{"compound": "niobium at the Mo(110)//bcc Ta(110) coincidence interphase boundary", "system": "one solute atom per 0.63 nm², matched at 9:8 surface cells, rotated by 19.5°, Ta strained by 1.1% and 1.1%", "method": "RPBE", "remark": "the same calculation in r2SCAN missed its lab check; an idealized interface, with no sites tried inside the Ta; an atom of the conductor has entered the other material", "Rice-Wang change in the work of separation per solute atom (negative if embrittling) (solute on the Mo fracture surface) [eV]": -0.22}
{"compound": "B substituting for Si at the coincidence interface of C54 TiSi2(001) with Ti-terminated TiN(111)", "system": "one solute atom per 1.38 nm², matched at 7:19 surface cells, rotated by 4.2°, TiN strained by -3.1% and -3.6%, with a the shortest axis and c the longest", "method": "RPBE", "remark": "the same calculation in r2SCAN missed its lab check; an idealized interface, with no sites tried inside the TiN; the host has moments that may be an artifact; the interface was relaxed in a higher electronic state; the conductor would break within itself first", "Rice-Wang change in the work of separation per solute atom (negative if embrittling) (solute on the TiSi2 fracture surface) [eV]": -0.73}
{"compound": "interstitial F at the coincidence interface of C54 TiSi2(001) with Ta-terminated WC-type TaN(0001)", "system": "one solute atom per 1.38 nm², matched at 7:19 surface cells, rotated by 4.2°, TaN strained by -1.2% and -1.8%, with a the shortest axis and c the longest", "method": "DFT (r2SCAN)", "remark": "this method missed its lab check; an idealized interface, with no sites tried inside the TaN; the host has moments that may be an artifact; the conductor would break within itself first", "Rice-Wang change in the work of separation per solute atom (negative if embrittling) (solute on the TiSi2 fracture surface) [eV]": -1.84, "change in the work of separation per area (solute on the TiSi2 fracture surface) [J/m²]": -0.21}
{"compound": "Cl substituting for Si at the coincidence interface of B20 CoSi(001) with Ti(0001)", "system": "one solute atom per 1.15 nm², matched at 6:15 surface cells, rotated by 0°, Ti strained by 3.4% and -0.5%", "method": "RPBE", "remark": "the same calculation in r2SCAN missed its lab check; an idealized interface, with no sites tried inside the Ti; the partner has distorted; a lower structure may exist; a lower, rearranged form isn't counted; the interface was relaxed in a higher electronic state; the conductor would break within itself first", "Rice-Wang change in the work of separation per solute atom (negative if embrittling) (solute on the CoSi fracture surface) [eV]": -1.47}
{"compound": "Zn in hcp Ru at the symmetric tilt grain boundary with boundary plane (10-13) and rotation axis [1-210]", "system": "one solute atom per 0.67 nm²", "method": "RPBE", "remark": "only its sign in r2SCAN was checked against measurements", "Rice-Wang change in the work of separation per solute atom (negative if embrittling) (solute at its most stable site on either fracture surface) [eV]": -1.05}
{"compound": "B at the Σ11 (113)[1-10] symmetric tilt grain boundary in bcc Mo", "system": "one solute atom per 0.99 nm²", "method": "RPBE", "remark": "only its sign in r2SCAN was checked against measurements", "Rice-Wang change in the work of separation per solute atom (negative if embrittling) (solute left where the cleavage finds it) [eV]": 0.87}
{"compound": "O impurity at the Σ9 (114)[1-10] symmetric tilt grain boundary in face-centered cubic Cu", "system": "one solute atom per 1.08 nm²", "method": "RPBE", "remark": "only its sign in r2SCAN was checked against measurements", "Rice-Wang change in the work of separation per solute atom (negative if embrittling) (solute at its most stable site on either fracture surface) [eV]": -1.47}
{"compound": "C interstitial at the (114)[1-10] symmetric tilt GB in C11b WSi2", "system": "one solute atom per 0.82 nm²", "method": "RPBE", "remark": "not checked against measurements", "Rice-Wang change in the work of separation per solute atom (negative if embrittling) (solute at its most stable site on either fracture surface) [eV]": -1.49}
{"compound": "S substituting for Ni at the Σ9 (221)[1-10] symmetric tilt grain boundary in CsCl-type NiAl", "system": "one solute atom per 0.74 nm²", "method": "RPBE", "remark": "not checked against measurements; the cut leaves faces that lie above the crystal's plain ones", "Rice-Wang change in the work of separation per solute atom (negative if embrittling) (solute left where the cleavage finds it) [eV]": -2.94}
{"compound": "N at the coincidence interface of Mo(110) with Ti-terminated TiN(111)", "system": "one solute atom per 0.98 nm², matched at 14:13 surface cells, rotated by 0.8°, TiN strained by 0.2% and -2.7%", "method": "DFT-PBEsol", "remark": "the same calculation in r2SCAN missed its lab check; an idealized interface, with no sites tried inside the TiN", "Rice-Wang change in the work of separation per solute atom (negative if embrittling) (solute on the TiN fracture surface) [eV]": -0.30}
{"compound": "Al-substituting Si at the [001] symmetric tilt Σ5 (210) grain boundary in CsCl-type RuAl", "system": "one solute atom per 1.19 nm²", "method": "DFT (r2SCAN)", "remark": "not checked against measurements; the host has moments that may be an artifact", "Rice-Wang change in the work of separation per solute atom (negative if embrittling) (solute left where the cleavage finds it) [eV]": 0.60, "change in the work of separation per area (solute left where the cleavage finds it) [J/m²]": 0.08, "free-surface segregation energy from a substitutional site in bulk RuAl (negative if bound) (solute left where the cleavage finds it) [eV]": 0.21}
{"compound": "P substituting for Si at the coincidence interface of Si-terminated CoSi2(111) with Ta-terminated WC-type TaN(0001)", "system": "one solute atom per 0.86 nm², matched at 7:12 surface cells, rotated by 10.9°, TaN strained by -2.2% and -2.2%", "method": "DFT (r2SCAN)", "remark": "this method missed its lab check; an idealized interface, with no sites tried inside the TaN; the conductor would break within itself first", "Rice-Wang change in the work of separation per solute atom (negative if embrittling) (solute on the TaN fracture surface) [eV]": -0.41, "change in the work of separation per area (solute on the TaN fracture surface) [J/m²]": -0.08}
{"compound": "substitutional Mo on the Sc site at the Σ5 (210)[001] symmetric tilt grain boundary in L1₂-ordered Al3Sc", "system": "one solute atom per 1.12 nm²", "method": "DFT-PBEsol", "remark": "not checked against measurements", "Rice-Wang change in the work of separation per solute atom (negative if embrittling) (solute at its most stable site on either fracture surface) [eV]": -0.22}
{"compound": "Cl-for-Al substitution at the CSL interface of Al3Sc(111) and N-terminated TiN(111)", "system": "one solute atom per 0.87 nm², matched at 1:4 surface cells, rotated by 0°, TiN strained by -3.4% and -3.4%", "method": "DFT-PBEsol", "remark": "the same calculation in r2SCAN missed its lab check; an idealized interface, with no sites tried inside the TiN; the fracture surfaces are metastable; the conductor would break within itself first", "Rice-Wang change in the work of separation per solute atom (negative if embrittling) (solute on the TiN fracture surface) [eV]": -0.97}
{"compound": "Ti solute at the Σ5(210)[001] STGB in fcc Ir", "system": "one solute atom per 0.83 nm²", "method": "DFT (r2SCAN)", "remark": "only its sign was checked against measurements; the fracture surfaces are metastable", "Rice-Wang change in the work of separation per solute atom (negative if embrittling) (solute at its most stable site on either fracture surface) [eV]": -0.17, "change in the work of separation per area (solute at its most stable site on either fracture surface) [J/m²]": -0.03}
{"compound": "Hf at the Cu/TiN coincidence phase boundary with (111) planes facing each other and N-terminated TiN", "system": "one solute atom per 0.66 nm², matched at 4:3 surface cells, rotated by 30°, TiN strained by -2.4% and -2.4%", "method": "RPBE", "remark": "the same calculation in r2SCAN missed its lab check; an idealized interface, with no sites tried inside the TiN; the two sides sheared, so it depends on the coverage", "Rice-Wang change in the work of separation per solute atom (negative if embrittling) (solute on the TiN fracture surface) [eV]": -0.64}
{"compound": "P substituting for Si at the coincidence interface of tetragonal MoSi2(110) with Si-terminated 3C-SiC(111)", "system": "one solute atom per 0.71 nm², matched at 4:9 surface cells, rotated by 0.1°, SiC strained by -2% and -2.3%", "method": "RPBE", "remark": "the same calculation in r2SCAN missed its lab check; an idealized interface, with no sites tried inside the SiC; includes a transfer of charge that parted faces wouldn't have", "Rice-Wang change in the work of separation per solute atom (negative if embrittling) (solute on the SiC fracture surface) [eV]": -1.03}
{"compound": "cobalt at the coincidence-lattice interface of copper (111) with the tantalum-terminated (0001) face of WC-type TaN", "system": "one solute atom per 0.66 nm², matched at 4:3 surface cells, rotated by 30°, TaN strained by -0.6% and -0.6%", "method": "DFT-PBEsol", "remark": "the same calculation in r2SCAN missed its lab check; an idealized interface, with no sites tried inside the TaN; the conductor would break within itself first", "Rice-Wang change in the work of separation per solute atom (negative if embrittling) (solute on the Cu fracture surface) [eV]": 0.63}
{"compound": "Ru at the Rh/TiN coincidence phase boundary with (111) planes facing each other and Ti-terminated TiN", "system": "one solute atom per 1.00 nm², matched at 16:13 surface cells, rotated by 13.9°, TiN strained by -0.4% and -0.4%", "method": "RPBE", "remark": "the same calculation in r2SCAN missed its lab check; an idealized interface, with no sites tried inside the TiN; the conductor would break within itself first", "Rice-Wang change in the work of separation per solute atom (negative if embrittling) (solute on the Rh fracture surface) [eV]": -0.18}
{"compound": "B substituting for Si at the (011) twin boundary in C54 TiSi2", "system": "one solute atom per 1.13 nm², with a the shortest axis and c the longest", "method": "DFT-PBEsol", "remark": "not checked against measurements; the fracture surfaces are metastable", "Rice-Wang change in the work of separation per solute atom (negative if embrittling) (solute at its most stable site on either fracture surface) [eV]": -1.08}
{"compound": "Si segregated at the Σ5 (310)[001] symmetric tilt grain boundary in bcc W", "system": "one solute atom per 0.79 nm²", "method": "RPBE", "remark": "only its sign in r2SCAN was checked against measurements", "Rice-Wang change in the work of separation per solute atom (negative if embrittling) (solute at its most stable site on either fracture surface) [eV]": -1.50}
{"compound": "P substituting for Ni at the coincidence interface of NiAl(110) with Si-terminated 3C-SiC(111)", "system": "one solute atom per 1.16 nm², matched at 10:14 surface cells, rotated by 10.9°, SiC strained by 1.4% and -0.6%", "method": "DFT (r2SCAN)", "remark": "this method missed its lab check; an idealized interface, with no sites tried inside the SiC", "Rice-Wang change in the work of separation per solute atom (negative if embrittling) (solute on the NiAl fracture surface) [eV]": -0.54, "change in the work of separation per area (solute on the NiAl fracture surface) [J/m²]": -0.07}
{"compound": "Zn at the coincidence interface of Ru(0001) with N-terminated TiN(111)", "system": "one solute atom per 1.01 nm², matched at 16:13 surface cells, rotated by 13.9°, TiN strained by 0.3% and 0.3%", "method": "RPBE", "remark": "the same calculation in r2SCAN missed its lab check; an idealized interface, with no sites tried inside the TiN", "Rice-Wang change in the work of separation per solute atom (negative if embrittling) (solute on the Ru fracture surface) [eV]": -0.36}
{"compound": "copper at the coincidence-lattice interface of iridium (111) with the tantalum-terminated (0001) face of WC-type TaN", "system": "one solute atom per 1.02 nm², matched at 16:13 surface cells, rotated by 13.9°, TaN strained by 2.7% and 2.7%", "method": "DFT-PBEsol", "remark": "the same calculation in r2SCAN missed its lab check; an idealized interface, with no sites tried inside the TaN; the conductor would break within itself first", "Rice-Wang change in the work of separation per solute atom (negative if embrittling) (solute on the Ir fracture surface) [eV]": -0.19}